Simulation summary

vdW-DF-cx predicts that the neutral point defect Br$_\text{i}$ in trigonal RuIrBr$_6$ [P$\bar{3}$1m] (24-atom cell) has a density of states within about 0.4 eV of the Fermi level of 0.311 states/eV per atom.
PBE predicts that a neutral N interstitial in SrAl2Si2 [P-3m1] (45-atom cell) has a density of states within about 0.4 eV of the Fermi level of 0.182 states/eV per atom.
PBEsol predicts that CuGaAl [F-43m] has a density of states within about 0.4 eV of the Fermi level of 0.281 states/eV per atom.
PBEsol gives the point defect Cr$_\text{Fe}$ (site 2 of 2) in tetragonal Fe$_6$PtPd [P4/mmm] (1 in 24) (remark: doubtful) a density of states within about 0.4 eV of the Fermi level of 1.100 states/eV per atom, a spin polarisation near the Fermi level of -36.87 %, a net spin moment of the cell of 59 μB and a largest spin moment on one atom of 2.667 μB.
r²SCAN predicts that the neutral point defect V$_\text{O}$ in cubic ReO$_3$ [Pm$\bar{3}$m] (32-atom cell) (remark: doubtful) has a density of states within about 0.4 eV of the Fermi level of 0.316 states/eV per atom.
WC gives the point defect Mn$_\text{Cu}$ (site 1 of 2) in famatinite-type Cu$_3$AsSe$_4$ (1 in 12) a density of states within about 0.4 eV of the Fermi level of 0.415 states/eV per atom, a spin polarisation near the Fermi level of 3.86 %, a net spin moment of the cell of 3.35 μB and a largest spin moment on one atom of 3.792 μB.
PBE gives Ga substituting for Au in Au [Fm-3m] (12.5% Ga) (remark: doubtful: the k-mesh, or the interpolation on it, may be too coarse) a density of states within about 0.4 eV of the Fermi level of 0.321 states/eV per atom.
optB88-vdW gives Pt a density of states within about 0.4 eV of the Fermi level of 1.498 states/eV per atom.
rev-vdW-DF2 predicts that the point defect Ag$_\text{Fe}$ in trigonal FeI$_2$ [P$\bar{3}$m1] (1 in 8) has a density of states within about 0.4 eV of the Fermi level of 1.008 states/eV per atom, a spin polarisation near the Fermi level of -12.09 %, a net spin moment of the cell of 3.322 μB and a largest spin moment on one atom of 3.401 μB.
PBEsol gives the neutral point defect V$_\text{W}$ (next to 1 Mo, 1 Ta and 6 W) in monoclinic TaW$_5$Mo$_2$ [Pm] (32-atom cell) a density of states within about 0.4 eV of the Fermi level of 0.533 states/eV per atom.
PBE gives a neutral Nb vacancy (6-fold site) in Ta3Nb2VN6 [P3] (36-atom cell) a density of states within about 0.4 eV of the Fermi level of 0.254 states/eV per atom.
r²SCAN gives a neutral Al vacancy in Al [Fm-3m] (36-atom cell) a density of states within about 0.4 eV of the Fermi level of 0.378 states/eV per atom.
PBE gives the neutral point defect Mn$_\text{Ir}$ in hexagonal Mn$_3$Ir [P6$_3$/mmc] (24-atom cell) (remark: doubtful: the run may have ended in a false, metastable or unconverged electronic or spin state) a density of states within about 0.4 eV of the Fermi level of 1.207 states/eV per atom, a net spin moment of the cell of 0.016 μB and a largest spin moment on one atom of 0.095 μB.
r²SCAN+SOC predicts that the neutral point defect V$_\text{Al}$ (site 1 of 3) in orthorhombic TaNbAl$_6$ [Cmmm] (under -0.75% of biaxial strain in the (010) plane ({001} on the underlying tetragonal axes), 32-atom cell) has a density of states within about 0.4 eV of the Fermi level of 0.274 states/eV per atom.
rSCAN predicts that the point defect Cd$_\text{Cu}$ in hexagonal SrCuP [P6$_3$/mmc] (25% Cd) has a density of states within about 0.4 eV of the Fermi level of 0.230 states/eV per atom.
TPSS gives the point defect Sb$_\text{Ge}$ in rhombohedral GeSi$_3$ [R$\bar{3}$] (1 in 8) a density of states within about 0.4 eV of the Fermi level of 0.183 states/eV per atom.
LDA predicts that Hf2TiN3 [Immm] has a density of states within about 0.4 eV of the Fermi level of 0.366 states/eV per atom.
r²SCAN gives the point defect Mg$_\text{Na}$ in tetragonal NaAlSi [P4/nmm] (12.5% Mg) a density of states within about 0.4 eV of the Fermi level of 0.152 states/eV per atom.
rev-vdW-DF2 predicts that the neutral point defect V$_\text{Se}$ (next to 3 Pb and 3 Sn) in trigonal PbSnZnSe$_3$ [P3m1] (24-atom cell) has a density of states within about 0.4 eV of the Fermi level of 0.195 states/eV per atom.
PBE predicts that Pb substituting for Nb in Zr2NbMoN4 [Pmm2] (1 in 4) has a density of states within about 0.4 eV of the Fermi level of 0.349 states/eV per atom.
PBEsol predicts that the point defect In$_\text{Pd}$ in rhombohedral PdNi [R$\bar{3}$m] (25% In) has a density of states within about 0.4 eV of the Fermi level of 1.235 states/eV per atom, a spin polarisation near the Fermi level of -40.16 % and a largest spin moment on one atom of 0.471 μB.
revPBE gives tetragonal Zr$_2$Ge$_2$PCl [P4mm] (remark: doubtful) a density of states within about 0.4 eV of the Fermi level of 0.226 states/eV per atom.
r²SCAN gives monoclinic TaVMo$_8$Ge$_3$Si$_3$ [C2] a density of states within about 0.4 eV of the Fermi level of 0.610 states/eV per atom and an energy of mixing from V2Mo8Ge3Si3 and Ta2Mo8Ge3Si3 in the C2 structure of -4.260 meV/atom.
LDA predicts that orthorhombic TiTaAl$_6$ [Cmmm] has a density of states within about 0.4 eV of the Fermi level of 0.318 states/eV per atom.
RPBE gives the point defect Zr$_\text{Sc}$ in CsCl-type ScRu (25% Zr) a density of states within about 0.4 eV of the Fermi level of 0.718 states/eV per atom.
LDA gives Ga2NP [P3m1] a density of states within about 0.4 eV of the Fermi level of 0.069 states/eV per atom.
r²SCAN gives tetragonal FeNi$_2$ [I4/mmm] a density of states within about 0.4 eV of the Fermi level of 0.709 states/eV per atom, a spin polarisation near the Fermi level of -60.50 % and a largest spin moment on one atom of 2.920 μB.
PBEsol gives tetragonal Ti$_2$HgC$_2$ [P4mm] a density of states within about 0.4 eV of the Fermi level of 0.315 states/eV per atom.
LDA gives the point defect C$_\text{B}$ (site 2 of 4) in monoclinic WCrB$_8$ [C2/m] (6.25% C) a density of states within about 0.4 eV of the Fermi level of 0.146 states/eV per atom.
r²SCAN predicts that B substituting for C (site 2 of 2) in Pb3C2Ge [P3m1] (25% B) has a density of states within about 0.4 eV of the Fermi level of 0.222 states/eV per atom.
rev-vdW-DF2 gives MoVTe4 [P-6m2] a density of states within about 0.4 eV of the Fermi level of 0.365 states/eV per atom, a spin polarisation near the Fermi level of -17.52 % and a largest spin moment on one atom of 0.844 μB.
LAK predicts that Mo substituting for Zr in ZrTi3N4 [Pm-3m] (1 in 4) has a density of states within about 0.4 eV of the Fermi level of 0.428 states/eV per atom.